Eliashberg theory (on r2SCAN's linear response, with PBEsol's spin-orbit correction) gives AuSnY2 (space group Amm2) a linear specific heat coefficient γel (r2SCAN, incl. any SOC correction) of 4.17 mJ/(mol K²), an anisotropic Eliashberg Tc with the r2SCAN functional (incl. SOC correction, if any) of 0.0 K, a dimensionless e-ph coupling constant of 0.24, a superconducting critical temperature Tc from the isotropic Eliashberg equations of 0.0 K, a r2SCAN λ⟨ω²⟩ with spin-orbit correction where applied of 37 meV² and a r2SCAN logarithmically averaged phonon energy ħω_log, with the spin-orbit coupling correction if any of 10.2 meV. r²SCAN gives Bi2CoFeO6 (space group R3) a density of 8.91 g/cm³, an energy relative to competing phases of 46 meV atom⁻¹ and a cohesive energy per atom of 4.45 eV atom⁻¹. DD-RSH-CAM with spin-orbit coupling gives K4Hf5O12 (space group P-3m1) a calculated VBM–CBM gap of 6.08 eV. HSEsol gives Ba2I2O2Zn (space group C2/m) an εs of 11.2. HSE06 predicts that Cs2PtS2 (space group Immm) has a calculated VBM–CBM gap of 2.35 eV. r²SCAN gives Bi6O12Sn (space group R-3) a ΔHf of -1.24 eV atom⁻¹. r2SCAN, from the optical spectrum predicts that Ir3Ni2Sr (space group P6/mmm) has a Drude plasma energy ħω_p of 4.83 eV. the Boltzmann equation for a metal (on r2SCAN's electron-phonon coupling, with PBEsol's spin-orbit correction) gives CuSb3Zr2 (space group P-4m2) an electron MFP at room temperature (r²SCAN, incl. SOC correction if any) of 5.7 nm, a ρph(300 K) of 42.29 μΩ-cm, a r2SCAN resistivity of a square wire of width 8 nm at room temperature, including any spin-orbit correction of 53.4 μΩ-cm, a τ_Drude (300 K, r2SCAN, SOC-corrected where applicable) of 9.4 fs, a r2SCAN electrical resistivity anisotropy ratio (max/min, including any SOC correction) of 4.81 and a ρph(300 K) along the best-conducting direction (r2SCAN, SOC-corrected where applicable) of 31.12 μΩ-cm. r2SCAN+U gives NiV2O6 (space group P-1) a calculated VBM–CBM gap of 2.22 eV. AMSET without the carriers' screening of phonons (r2SCAN's bands fitted to HSE06's, with spin-orbit coupling) predicts that Hg2Cd2ZnTe5 (space group I-4m2) has a relative contribution of polar optical phonons to hole scattering in the pure crystal at 900 K of 92 %, an AMSET peak σS² along the most favorable axis divided by σS² along the least favorable axis at equal p-type doping and 900 K of 4.7, a p-type PF_max (AMSET, best axis, 900 K) of 15.0 μW/(cm K²), a p-type conductivity at p = 10¹⁹ cm⁻³ and 900 K (AMSET) of 21 S/cm and a hole drift mobility μ computed using AMSET at a carrier density of 10¹⁹ cm⁻³ and 900 K of 13 cm²/(V s). r²SCAN gives Al4V2O9 (space group P-3c1) a ΔHf of -3.04 eV atom⁻¹. r2SCAN, of the electrons alone, at long wavelengths gives CaOSeZn (space group P63mc) a n_max − n_min of 0.197 and a refractive index n of 2.213. r2SCAN+rVV10 gives Br6Cu2Sn (space group R-3) a r2SCAN-BTE phonon thermal conductivity at room temperature, maximised over all directions of 1.10 W/(m K). r²SCAN predicts that the AlFe3Sc2(10-11) surface (space group R-3m) has an E_vac − EF of 3.10 eV. Boltzmann equation in the hybrid HSE06 gives ordered Mg0.25Hg0.5Cd0.25Te (space group I-42m) (temperature: 300) a direction-averaged lattice thermal conductivity κ_lat at room temperature from the HSE06 phonon BTE of 1.26 W/(m K), a smallest eigenvalue of κ_lat (HSE06, phonon BTE, T = 300 K) of 1.06 W/(m K), a κph anisotropy ratio (max/min, 300 K, HSE06-BTE) of 1.29, a mean relative phonon linewidth at room temperature (BTE, HSE06) of 3.81 % and a relative coherence contribution to the lattice thermal conductivity at room temperature (BTE, HSE06) of 5.82 %. Boltzmann equation in r2SCAN+U gives ZnNiO2 (space group R-3m) a relative contribution of phonon coherences to the lattice thermal conductivity at room temperature (BTE, r2SCAN+U) of 2.79 % and a mean fractional linewidth ⟨Γ/ω⟩ at room temperature from the r2SCAN+U phonon Boltzmann equation of 3.53 %.